First-principles data

compound & space group & system & functional & distance from the Er atom to its nearest neighbour, P (charge 0) [Å] & displacement of the Er atom from the lattice site (charge 0) [Å] \\
\hline
zinc-blende GaP & - & Er on the Ga site & r²SCAN & 2.58 & 0.22 \\
ordered In$_{0.25}$Al$_{0.75}$P & P-43m & Er on the In site, ordered alloy & DD-RSH-CAM & 2.63 & 0.02 \\